Crystal	Symmetry	System	Method	Shortest Rh–Te separation, defect charge 0 [Å]	Rh displacement from the ideal lattice site, charge state 0 [Å]
BiSbTe₃	P2/m	Rh at the Sb position (Rh_Sb), an ordered alloy	HSE06	2.69	0.28